DFT results

short-circuited Ir(111)/wurtzite ZnO(0001)/Ir(111) capacitor, 8 cation planes thick, fcc Ir strained to fit the film, abrupt single-domain model, at the interface that the polarization points toward
functional: r²SCAN+rVV10
remark: not checked against measurements
interfacial Zn–Ir contact density (Zn in the film, Ir in the electrode): 25.9 per nm²
shortest distance from a film zinc atom to an electrode iridium atom: 2.57 Å
average contact length d<sub>avg</sub> from zinc in the film to iridium in the electrode: 2.75 Å